crystal  theory  mass density [g/cm3]  signed distance to the hull of all other phases (positive above) [meV atom⁻¹]  atomization energy per atom [eV/atom]
Nowotny–Juza LiZnP  DFT-r2SCAN  3.69  -132  2.80